Computed values

compound & symmetry & case & functional & remark & electron affinity [eV] & measured \\
\hline
Al$_{2}$NP & R3m, #160 & (11$\bar{2}$0) surface, 5.2 Å thick film & DFT-PBEsol & - & 4.4 & - \\
ordered Al$_{0.5}$Ga$_{0.5}$Cl$_{3}$ & - & nanosheet & DFT-PBE & - & 3.9 & - \\
ordered InSe$_{0.5}$S$_{0.5}$ & Pmn2$_{1}$, #31 & (1 0 0) surface, 8.1 Å thick film & DFT-PBEsol & - & 4.5 & - \\
cadmium(II) selenide & - & (110)-oriented film, roughly 13 Å in thickness, outermost Se sites occupied by Te & HSE06@PBE & - & 4.2 & - \\
Cu$_{2}$WP$_{2}$Cl$_{2}$ & - & Nb replacing W in a sheet, site fraction 1/4 & DFT-PBEsol & doubtful & 4.2 & - \\
Ga$_{2}$AlAsSb$_{2}$ & Imm2, #44 & (1 0 0) surface, 4.3 Å thick film & PBE+D3(BJ) & - & 4.1 & - \\
GaB$_{3}$N$_{3}$As & Cm, #8 & nanosheet, 1L nanosheet & DFT (LDA) & doubtful & 3.3 & - \\
MgZn2Se3 & Imm2 & (010) surface, 6.1 Å film & DFT-PBE & - & 3.8 & - \\
ordered GaTe$_{0.5}$Se$_{0.5}$ & R3m, #160 & nanosheet, 3-layer slab & rSCAN & doubtful & 3.8 & - \\
diantimony trisulfide & R$\bar{3}$m, #166 & nanosheet, 3-layer slab & optB88-vdW & - & 5.3 & - \\
gallium monoselenide & - & neutral Se vacancy in a sheet, supercell of 36 atoms & revPBE+D3(BJ) & - & 4.2 & - \\
zinc-blende aluminium nitride & - & (1 1 0) surface, 9.3 Å thick film & DFT-r2SCAN & - & 2.8 & AlN (phase not stated): electron affinity 1.9 eV (clean surface, approximate) \\
ordered In$_{0.2}$Ga$_{0.4}$Al$_{0.4}$Sb & R3m, #160 & (11$\bar{2}$0) surface, 8.9 Å thick film & DFT-r2SCAN & - & 3.9 & - \\
MgCd$_{2}$Te$_{3}$ & P3m1, #156 & (11$\bar{2}$0) surface, 4.7 Å thick film & DFT (LDA) & - & 3.5 & - \\
ordered In$_{0.5}$Ga$_{0.5}$P & P3m1, #156 & (11$\bar{2}$0) surface, 6.1 Å thick film & HSE06@PBE & - & 4.2 & - \\
HfMoO5 & Cm & (010) surface, 5.7 Å film & HSE06@PBE & - & 3.9 & - \\
MgCd2ZnS4 & Cm & (010) surface, 10.0 Å film & DFT-PBEsol & - & 4.0 & - \\
3R-moly disulfide & R3m, #160 & nanosheet, 3-layer slab & DFT (LDA) & doubtful & 4.5 & MoS2 (P63/mmc): electron affinity 4 eV \\
PbMnCl$_{2}$I$_{2}$ & P2/m, #10 & nanosheet, 2-layer slab & DFT-r2SCAN & - & 3.5 & - \\
SiO2 & Cc & (010) surface, 13.2 Å film & PBE+D3(BJ) & - & 5.0 & SiO2 (amorphous): electron affinity 0.9 eV (300 K, approximate) \\
wurtzite magnesium telluride & - & (11$\bar{2}$0) surface, 11.4 Å thick film & DFT-HSE06 & - & 3.0 & - \\
SiSSe & P3m1, #156 & nanosheet, 1L nanosheet & PBE+D3(BJ) & doubtful & 5.3 & - \\
GaAlPSb & R3m & (11-20) surface, 8.2 Å film & DFT-PBE & - & 3.9 & - \\
MgPbO$_{3}$ & R3c, #161 & (11$\bar{2}$0) surface, 5.4 Å thick film & DFT-HSE06 & - & 5.7 & - \\
H-lanthanum orthoborate & - & (0 1 0) surface, 10.3 Å thick film & HSE06@PBE & - & 1.3 & - \\
lautite (CuAsS) & - & (1 0 0) surface, 5.6 Å thick film & r2SCAN+SOC & - & 4.1 & - \\
β-trigermanium tetranitride & P6$_{3}$/m, #176 & (0001) surface, 4.6 Å thick film & DFT (LDA) & - & 5.9 & - \\
InGaS$_{3}$ & R3c, #161 & (11$\bar{2}$0) surface, 6.4 Å thick film & r2SCAN+D3(BJ) & - & 4.9 & - \\
In$_{6}$TeSe$_{3}$S$_{2}$ & - & nanosheet & r2SCAN+D3(BJ) & doubtful & 4.2 & - \\
β-PtI2 & P21/c & (001) surface, 10.0 Å film & HSE06@PBE & - & 5.2 & - \\
Bi3SbTe6 & Pm & sheet, 1 layer & PBE+D3(BJ) & - & 4.3 & - \\
ordered Sn$_{0.5}$Ge$_{0.5}$O$_{2}$ & Cmmm, #65 & (1 0 0) surface, 9.7 Å thick film & PBE+D3 & - & 7.1 & - \\